Calculated properties

formula  symmetry  system  method  remark  result
amorphous In-Ga oxide (In:Ga = 3:1)  -  O atom (bonded to 2 In and 1 Ga; 2.88 Å from the defect) at an O vacancy holding one H (charge -1; as H on metal; the missing O was bonded to 3 In and 1 Ga; nearest metals Ga at 1.6 Å, In at 2.3 Å, In at 2.6 Å, In at 3.0 Å and In at 3.6 Å)  r2SCAN  such values missed their lab check; a learned potential made the glass; it may ionize in a larger cell; metals trap two of the electrons, and in HSE06 such forms are almost never as stable as charge +1  quadrupole coupling C_Q of ¹⁷O 4.53 MHz; field-gradient asymmetry η 0.63
GaAs(110), with one OH on each top Ga and one H on each top As  -  etch step *Ga + *OH + HBr(g) → *Ga-Br + H2O(g) (HBr turning OH into H2O), A = 1.35 nm² per surface cell  RPBE//r2SCAN+rVV10  not checked against measurements; a higher saddle may lie on the way; the saddle covers only a later part of the step; the surface is metastable, as it has a lower form  activation barrier (from the start of the path) 0.23 eV; transition-state energy (relative to the separated reactants) -0.20 eV; overall barrier (largest rise from any state to a later one, desorption included) 0.23 eV
pristine Ru(0001)  -  As atom (bonded to 3 Ru of the surface) of reacted AsH3 (split into As (on Ru) and 3 × H (on Ru)), adsorbate coverage of 0.99 per nm²  r2SCAN ΔSCF on r2SCAN+rVV10 geometries  not checked against measurements; other products may be lower  core-level As 3d5/2 binding-energy shift (relative to As bonded to 3 H in gaseous AsH3, after adding the adsorbate-free surface's work function) -3.72 eV; initial-state part of the As 3d5/2 shift (relative to As bonded to 3 H in gaseous AsH3, after adding the adsorbate-free surface's work function) 0.63 eV; final-state (screening) part of the As 3d5/2 shift (relative to As bonded to 3 H in gaseous AsH3, after adding the adsorbate-free surface's work function) -4.35 eV
gas-phase reaction Pt(Me-amd)2 + H2O → Pt(OH)(Me-amd) + HMe-amd  -  Me-amd: N,N'-dimethylacetamidinato  transition-state theory on PBE0-D3(BJ)  not checked against measurements; the saddle lies below the separated products; the barrier from the reactants' complex may be much higher  log10 of the rate per molecule in s⁻¹ under 100 Pa of the co-reactant (200 °C) -7.4; log10 of the rate per molecule in s⁻¹ under 100 Pa of the co-reactant (300 °C) -4.5; log10 of the rate per molecule in s⁻¹ under 100 Pa of the co-reactant (400 °C) -3.2
Sc(C2H4)Br2 adsorbed on Al/Sc-terminated Al3Sc(111)  -  -  optB88-vdW//rev-vdW-DF2  the same calculation in rev-vdW-DF2 missed its lab check  formation energy (against Sc(s), HBr(g), CH4(g) and H2(g)) -3.95 eV
pristine (-111) facet of m-ZrO2  -  Mo atom (bonded to 6 C) of intact adsorbed Mo(CO)6, adsorbate coverage of 0.75 per nm²  PBEsol ΔSCF on r2SCAN+rVV10 geometries  not checked against measurements; less sure for a transition metal in a compound  core-level Mo 3d5/2 binding-energy shift (relative to Mo bonded to 6 C in gaseous hexacarbonylmolybdenum) -1.78 eV
gaseous Ta(SH)5  -  name: pentakis(sulfanyl)tantalum  ωB97M-V//ωB97X-D3(BJ)  -  change in the cation's energy on relaxing from the neutral's geometry -0.97 eV; change in the anion's energy on relaxing from the neutral's geometry -0.42 eV
CH2NH2 on N/Ti-terminated TiN(100)  -  -  rev-vdW-DF2  -  shortest bond from adsorbate C to surface Ti 2.24 Å; shortest bond from adsorbate N to surface Ti 2.27 Å; C-H bond length within the adsorbate 1.10 Å; C-N bond length within the adsorbate 1.52 Å; N-H bond length within the adsorbate 1.02 Å
carbon  Fd-3m, cubic  [111] compression with full transverse and shear relaxation  RPBE  -  true compressive stress (at 24% compressive strain) 458.2 GPa; true compressive stress (at 26% compressive strain) 496.0 GPa; true compressive stress (at 27.1% compressive strain) 497.7 GPa; true compressive stress (at 27.6% compressive strain) 497.2 GPa; true compressive stress (at 28% compressive strain) 488.2 GPa; true compressive stress (at 28.5% compressive strain) 483.2 GPa
gas-phase dissociative ionization e⁻ + SnH3(OMe) → SnH3⁺ + OCH3 + 2 e⁻  -  -  ωB97M-V//ωB97X-D3(BJ)  not checked against measurements  thermochemical threshold energy at 0 K 10.78 eV
tausonite (strontium titanium oxide)  -  interstitial Cu  DD-RSH-CAM  -  distance from the Cu atom to its nearest neighbour, O (charge +3) 1.79 Å; distance from the Cu atom to its nearest neighbour, O (charge +2) 1.90 Å; distance from the Cu atom to its nearest neighbour, O (charge +1) 2.03 Å
bare bixbyite-type In2O3(111)  -  reaction In* + 3 HCl(g) + NH3(g) → In vacancy holding 3 H + InCl3(NH3)(g) at a top In atom (originally bonded to 5 O), A = 1.78 nm² per surface cell  rev-vdW-DF2//r2SCAN+rVV10  not checked against measurements; the last uptake includes an O atom's return to its site  overall reaction energy per atom removed -2.46 eV
a-In–Ga–Zn–O with cation ratio In:Ga:Zn = 2:2:1  -  O atom (bonded to 1 In, 1 Ga and 2 Zn; 3.01 Å from the defect) at interstitial H (charge -1; as H on metal; nearest metals Zn at 1.6 Å, In at 1.9 Å, In at 3.0 Å, Zn at 3.3 Å and Zn at 3.3 Å)  LAK on r2SCAN geometries  such values missed their lab check; a learned potential made the glass; usually not the lowest form at this charge; includes a lasting rearrangement of the glass  quadrupole coupling C_Q of ¹⁷O 2.66 MHz
β-Si3N4(0001) with a mixed termination of 6.0 NH2 nm⁻² and 6.0 NH nm⁻²  -  etch step (*N)2SiF2 + HF(g) + MeOH(g) → (*N)SiF3 + *NH + CH3OH(g) (HF breaking the Si-N back bond, with MeOH as the proton's relay; once the site has reacted with 1 HF; the site also has a dative bond to *NH2), 1.50 nm² slab model  rev-vdW-DF2//r2SCAN+rVV10  r2SCAN+rVV10 missed its lab check on barriers; a lower path may exist  transition-state energy (relative to the separated reactants) -0.15 eV; reverse barrier (from the adsorbed products) 0.84 eV
fluorite-type CoSi2  Fm-3m  -  r2SCAN (VASP)  not checked against measurements  Fermi surface area summed over both spins 32.7 Å⁻²; mean Fermi velocity 8.18 ×10⁵ m/s; density of states at the Fermi level 0.321 states/(eV atom)
dissociation of adsorbed C2H5 into adsorbed CH3CH and H on Cu(111)  -  -  rev-vdW-DF2  -  C-H distance in the transition state (breaking bond) 1.83 Å; magnitude of the transition state's imaginary frequency (rigid slab) 798 cm-1; net Bader charge on the adsorbate in the transition state -0.41 e; zero-point correction to the forward barrier -0.17 eV
Al2O3 on Al0.25Ga0.75N(0001)  -  O atom (bonded to 3 Al at 1.75 to 1.89 Å; 5.3 Å from the defect's centre; 3.4 Å into the amorphous Al2O3 from the interface at the Ga face (0001) of Al0.25Ga0.75N) at an O vacancy (charge +1; spin moment 1 μB; 4.8 Å into the amorphous Al2O3 from the interface at the Ga face (0001) of Al0.25Ga0.75N) in a stack  PBEsol ΔSCF on HSE06 geometries  atoms' shifts narrowly missed their lab check; one small model of the interface; the glass has partly ordered; the mean of any spin-split line; atoms move off their sites  core-level O 1s binding-energy shift (relative to the same atom without the defect) 0.55 eV
gas-phase dissociative electron attachment e⁻ + Si(NH2)(NMe2)3 → Si(NMe2)3⁻ + NH2  -  -  B2GP-PLYP-D3(BJ)//ωB97X-D3(BJ)  not checked against measurements  thermochemical threshold energy at 0 K 3.75 eV
pristine Mo(110)  -  N atom (bonded to 2 C and Sn, and to Mo of the surface; one of 2 alike) of intact adsorbed Sn(NMe2)4, adsorbate coverage of 0.89 per nm²  PBEsol ΔSCF on r2SCAN+rVV10 geometries  its lab check passed, but had no case like this; at best metastable, as a reacted form is lower  core-level N 1s binding energy (from the Fermi level, calibrated to one measured line) 398.22 eV
bcc Mo(211) capped with a thin melt-quenched Si3N4 layer  -  48×10¹⁴ atoms/cm² in the layer, 2-sample average, 146 Å² lateral cell  r2SCAN + Boltzmann transport  this method missed its lab check; a learned potential made the layer  diffuseness 1 - p of electron scattering (share of drift momentum lost, 0 if specular) 0.737; added resistivity times thickness per surface of a thick film (averaged over current directions) 8.45 μΩ cm nm; added resistivity times thickness per surface of a thick film (current along [1-1-1]) 7.35 μΩ cm nm; added resistivity times thickness per surface of a thick film (current along [01-1]) 9.55 μΩ cm nm
vitreous Ga2O3  -  reaction Ga-O + H2O → Ga-OH + H-O of one molecule with one Ga-O bond, local geometry of one bond selected for a low transition state: length 1.93 Å, Ga–O–Ga angles involving it 93° and 137°, 4 O nearest neighbours at the attacked Ga, 3 Ga at the leaving O  r2SCAN+rVV10  this method missed its lab check on reaction energies; a learned potential made the glass; other bonds change too; the search is unsure in glasses with a metal; the molecule falls apart with no barrier  reaction energy (from the free gas and the empty glass, negative if favourable) -1.03 eV
FeB-type hafnium monosilicide  Pnma, orthorhombic  -  PBEsol + Boltzmann transport  the same calculation in r2SCAN missed its lab check  electron mean free path at 295 K, as ρλ over the phonon-limited resistivity (along a) 17.5 nm; electron mean free path at 295 K, as ρλ over the phonon-limited resistivity (along b) 16.8 nm; electron mean free path at 295 K, as ρλ over the phonon-limited resistivity (along c) 18.4 nm; current-weighted electron mean free path at 295 K (along a) 18.5 nm; current-weighted electron mean free path at 295 K (along b) 18.1 nm; current-weighted electron mean free path at 295 K (along c) 19.5 nm
B substituting for Si at the coincidence interface of C54 TiSi2(001) with Ti-terminated TiN(111)  -  one solute atom per 1.38 nm², matched at 7:19 surface cells, rotated by 4.2°, TiN strained by -3.1% and -3.6%, with a the shortest axis and c the longest  r2SCAN  this method missed its lab check; an idealized interface, with no sites tried inside the TiN; the host has moments that may be an artifact; the interface was relaxed in a higher electronic state; the conductor would break within itself first  Rice-Wang change in the work of separation per solute atom (negative if embrittling) (solute on the TiSi2 fracture surface) -0.77 eV; change in the work of separation per area (solute on the TiSi2 fracture surface) -0.09 J/m²
RuO2/o-HfO2/RuO2 stack in short circuit ((001)-oriented Pca2_1 film, O-terminated (100) electrodes)  -  8 cation planes thick, rutile RuO2 strained to fit the film, abrupt single-domain model, polarization counted from cubic fluorite  r2SCAN+rVV10  not checked against measurements; an electrode reconstructed  out-of-plane zero-field polarization of the structure in the film's middle (counted from cubic fluorite) 38.6 μC/cm²; out-of-plane strain in the film's middle (relative to the bulk at the same in-plane lattice) 0.4 %